DFT results

A $\mathrm{C_{i}}$ center in monoclinic HfO$_2$ (charge state +2, C1 symmetry) was studied in RPBE at r²SCAN's lattice, where its mean distance from C to 2 O neighbours (for the defect's C) equals 1.331 Å.